Computed values

Q: What does PBEsol on HSE06 geometries give for vanadium (V, which isn't a vacancy) on Si's site next to interstitial F in 4H-SiC (P63mc) (4H polytype, charge -2, spin 1, on the hexagonal site of Si, about Cs symmetry, nucleus: Si with 4 C at 1.81 to 1.91 Å, 3.1 Å from the atom with the most spin, mean of 2 alike)?
A: The net spin on the atom (in its Voronoi cell) is 0.008 electrons.

Task: estimate the r²SCAN on HSE06 geometries result for the (Al(Hf) + Ti(Hf)) complex in baddeleyite-type HfO2 (charge 0, spin 1/2, about C1 symmetry, nucleus: Hf with 7 O at 2.04 to 2.26 Å, 3.65 Å from the atom with the most spin) (remark: a lower, rearranged state exists).
Answer: net spin on the atom (in its Voronoi cell) -0.001 electrons